Computed values

TiNiPt2Al2 (Amm2)
functional: r²SCAN+rVV10
remark: doubtful: it includes the strain energy of another functional's geometry
formation energy: -0.79 eV atom⁻¹

NiAuCuIn (P4_2/mmc)
functional: MACE-MPA-0 (machine-learned potential)
bulk modulus K: 131 GPa

Sr4CdInSi2 (Pmm2), superlattice, 1/1 stacking
functional: revTPSS
formation energy: -0.39 eV atom⁻¹

MnSeTe, two-dimensional (2D) nanosheet, two monolayers stacked with a 180° twist, selenium above selenium
functional: mTASK
remark: doubtful
electron work function: 4.57 eV

V4MnCrAl2 (P-4m2), superlattice, 1/1 stacking
functional: LDA
average DOS within approximately ±0.4 eV of the Fermi level: 1.168 states/eV per atom

HfNb2 (Cmcm)
functional: PET-OMat-S (machine-learned potential)
V/N: 19.6 Å³/atom

ZrNbMo2SiGe (P2_1), superlattice, 2/2 stacking
functional: r²SCAN
formation energy: -0.56 eV atom⁻¹

Ti2Ta2NbWCo2 (P-4m2), superlattice, 1/1 stacking
functional: MVS
average DOS within approximately ±0.4 eV of the Fermi level: 0.816 states/eV per atom